| compound | space group | system | theory | remark | result |
|---|---|---|---|---|---|
| gaseous Dy(C5H5)2Cl in the saturated vapor over solid Dy(C5H5)2Cl | - | chain structure, space group P212121, 4 formula units per primitive cell | r2SCAN+rVV10//rev-vdW-DF2 | the same calculation in rev-vdW-DF2 missed its lab check on differences between like compounds; melting and decomposition are ignored; a very soft mode may overstate the entropy and pressure | molar fraction at a saturation vapour pressure of 1 Torr 0.00013 |
| In-Ga-Zn oxide (amorphous, 2:3:1 metal atomic ratio) | - | In atom (bonded to 6 O; 3.78 Å from the defect) at an O vacancy holding one H (charge +1; as H on metal; the missing O was bonded to 2 In and 2 Ga; nearest metals In at 2.1 Å, Ga at 2.2 Å, Ga at 2.4 Å, In at 2.5 Å and Zn at 2.9 Å) | HSE06 on r2SCAN geometries | such values missed their lab check, which had only other elements; a learned potential made the glass | ¹¹⁵In C_Q -136 MHz |
| SiH4(a) → SiH3(a) + H(a) on Si-terminated Mo3Si(110) predosed to a coverage of 8.9 Cl atoms/nm² | - | slab area 1.35 × 10⁻¹⁴ cm² per cell | harmonic transition-state theory on optB88-vdW//rev-vdW-DF2 | the same calculation in rev-vdW-DF2 missed its lab check on clean surfaces' barriers; the layer rearranges into a higher form than its reference, and a lower one may exist | base-10 logarithm of the forward reaction rate constant in s⁻¹ at 200 °C -4.0; base-10 logarithm of the forward reaction rate constant in s⁻¹ at 300 °C -1.6; base-10 logarithm of the forward reaction rate constant in s⁻¹ at 400 °C 0.1; common logarithm of the rate constant of the back reaction in s⁻¹ per site, at 300 °C and unit coverages 7.7; base-10 logarithm of the reaction probability per incident gas molecule at 300 °C, if not blocked by the layer -13.4 |
| β-Si3N4(0001) with 6.0 NH2 and 6.0 NH per nm² | - | band of the wag of NH2 bonded to Hf and Si (the higher in wavenumber of 2 such; one mode per cell) at the reacting site after the step N-H* + N-Hf(NH2)3* → (N)2Hf(NH2)2* + NH3 (earlier: HfCl4 binds at N-H and loses Cl as HCl, then NH3 replaces the grafted group's Cl with NH2, releasing HCl (three times)), 1.5 nm² cell | rev-vdW-DF2 | such values missed their lab check in r2SCAN+rVV10; the product may have lower forms | harmonic wavenumber 848 cm^-1 |
| interstitial H near the interface of pseudomorphic Al0.25Ga0.75As on GaAs(001) | - | 7.0 Å into the GaAs from interface 2, bonded to 1 As + 1 Ga at charge +1, bonded to 1 Ga at charge -1, Fermi level at the VBM of GaAs, against H2 molecules | HISS | one site in one model; not checked against measurements | E_form(q = +1) 0.65 eV; E_form(q = 0) 2.08 eV |
| RhCl(CO)2 + GeH4 → RhH(CO)2 + GeH3Cl TS (ligand exchange, gas phase) | - | step 1 of the 2-step path with 2S+1 = 1 | ωB97X-D3(BJ) | - | r_Rh–Cl (bond cleaved in the reaction) 2.30 angstrom; Mayer bond order of the Rh–Cl bond broken in the reaction 0.80; r_Ge–H (bond cleaved in the reaction) 1.99 angstrom; Mayer bond order of the Ge–H bond broken in the reaction 0.24; r(Rh–H) for the bond made in the reaction 1.60 angstrom; MBO(Rh–H) for the bond formed during the reaction 0.69 |
| cubic InAs | F-43m | V_In, net charge -3 e | HSE06 (partly with r2SCAN force constants) + T-matrix | not checked against measurements; the defect's scattering is probably a little low; a charged defect's resonance can depend on the cell's size; from a small supercell, whose images affect the defect strongly; a lower structure may have been missed; this charge state may not be the stable one | first (lowest) phonon-scattering resonance frequency, from phase shifts, whether sharp or broad 2.4 THz |
| rupture of the Hf–O linkage of HfF3–OSi(OH)3 (a molecular model of hafnium silicate) on reaction with HF in water | - | 3 additional explicit water molecules, 1 M etchant, alternative to the lowest pathway found, incoming group binds to the metal first | ωB97M-V/SMD//B3LYP-D4 | this method missed its lab check; the metal has fewer neighbors than in many solids, so may react far more easily than its film; the metal may hold too few waters; ωB97M-V's barriers on metals are below measured ones; forms with a further bridge, which can be much lower, were left out | Gibbs free energy barrier at 25 °C (largest rise from the reactants or any preceding minimum) 43.6 kJ/mol |
| BN | F-43m | N primary knock-on atom (PKA), primary knock-on atom with 4 bonds to B, initial kinetic energy 56.3 eV, directed along [0.32 -0.48 1], 26° from head-on with a bonded neighbor, aimed 0.6 Å wide of the N atom 4.4 Å ahead, one 184-atom simulation at 0 K | PBEsol on r2SCAN geometries | not checked against measurements | total formation energy of the relaxed residual defects 14.76 eV |
| In-Ga-Zn oxide (amorphous, 3:2:1 metal atomic ratio) | - | O atom (bonded to 1 In and 1 Ga; to 1 In and 2 Ga without the defect; 1.40 Å from the defect) at an O vacancy with two H 2.1 and 4.1 Å away (charge +2; as one H on metal and a hydroxyl; the missing O was bonded to 1 In and 2 Ga; the metals nearest to the vacant site are Ga at 2.4 Å, In at 2.5 Å, Ga at 2.6 Å, In at 3.2 Å and In at 3.3 Å) | HSE06 on r2SCAN geometries | such values missed their lab check; a learned potential made the glass | C_Q (e²qQ/h) of ¹⁷O -5.18 MHz |
| the aqueous cleavage of the Hf-O bond of HfF3-OHf(OH)3 (a cluster model of HfO2) by acid hydrolysis with H3O⁺ | - | 3 further explicit waters, etchant at 1 mol/L, hydrolysis | r2SCAN-D4/SMD//B3LYP-D4 | this method missed its lab check; the metal has fewer neighbors than in many solids, so may react far more easily than its film; the metal may hold too few waters; ωB97M-V's barriers on metals are below measured ones; forms with a further bridge, which can be much lower, were left out | Gibbs free energy barrier at 25 °C (largest rise from the reactants or any preceding minimum) 66.3 kJ/mol; log10 of the per-bond transition state theory rate in s⁻¹ at 25 °C in 1 M etchant 1.2 |
| clean (001)-oriented C54 TiSi2 surface | - | surface Si atom (bonded to 2 Si and 3 Ti, and to S of the adsorbate; 0.1 Å below the adsorbate-free surface's top heavy atom) beside reacted SF4 (split into S (on Si and Ti), 3 × F (on Ti) and F (on Si and Ti)), coverage 0.64 × 10¹⁴ cm⁻² | PBEsol ΔSCF on r2SCAN+rVV10 geometries | its lab check passed, but had no case like this; the thin slab distorts; the surface is metastable, as it has a lower form; other products may be lower | Si 2p3/2 core-level binding energy (CLBE, Fermi-level reference, aligned to one measured peak) 99.79 eV; Si 2p3/2 BE shift from the substrate signal 0.64 eV |
| the aqueous cleavage of the Si-Si bond of Si(SiH3)F2-SiH3 (a cluster model of silicon) by OH⁻ | - | 6 further explicit waters, etchant at 1 mol/L, associative path | ωB97M-V/C-PCM//B3LYP-D4 | this method missed its lab check; in ωB97M-V/SMD it lies below a neighboring minimum, so is no barrier from that side | free energy of TS1 (Si–O formation with H transfer) relative to the isolated reactants at 25 °C 18.0 kJ/mol |
| zinc-blende InP | F-43m | V_{In}-O_{P} associate, charge -2, C3v symmetry, local vibrational mode: the 2nd highest of 2, in a phonon gap | DFT (r2SCAN) | its lab check passed, but had no case like this; the cell may be too small | Δω_harm (¹⁶O → ¹⁸O at the defect O) -10.5 cm^-1 |
| a-In-Zn-O (cation ratio In:Zn = 1:2) | - | O atom (bonded to 1 In and 3 Zn; 3.76 Å from the defect) at interstitial H (charge +1; as a hydroxyl; nearest metals Zn at 2.3 Å, In at 2.5 Å, In at 2.6 Å, In at 2.8 Å and In at 2.9 Å) | DFT (r2SCAN) | not checked against measurements; a learned potential made the glass; without the cell's charged background, about 0.2 eV higher per unit of positive charge; with the core hole its sign may differ | initial-state O 1s binding energy relative to the average for oxygen in the defect-free film 0.06 eV; initial-state O 1s core-level shift (CLS) from the same atom's binding energy in the pristine structure 0.02 eV |
| rhombohedral perovskite LaAlO3 | - | Ru_{i} center | hybrid DFT (HSE06) | a lower state may be missing; less sure for a partly filled d or f shell; r2SCAN misplaces the host's 4f levels; the host's gap may be too narrow; this method missed its lab check | transition level (4+/3+) above Ev 0.74 eV; transition level (4+/3+) below Ec 4.73 eV; triple donor level (3+/2+) above Ev 1.19 eV; triple donor level (3+/2+) below Ec 4.29 eV; double donor level (2+/+) above Ev 1.94 eV; double donor level (2+/+) below Ec 3.54 eV |